DFT results

When C15 Ru₂La is calculated with revTPSS, the La spin magnetic moment ms is 0.00 Bohr magnetons and the Ru spin magnetic moment ms is 0.00 Bohr magnetons. When La5Si3 (space group I4/mcm) is calculated with BLYP, the La spin magnetic moment ms is 0.00 Bohr magnetons.